Computed values

SevenNet-0 (machine-learned potential) run on RuMnAl2 (P4/mmm) finished: shear modulus (Hill average) = 57.21 GPa, Young's modulus (Hill average) = 145.2 GPa, elastic constant C11 = 139.3 GPa, elastic constant C12 = 78.87 GPa, elastic constant C13 = 92.34 GPa, elastic constant C33 = 138.1 GPa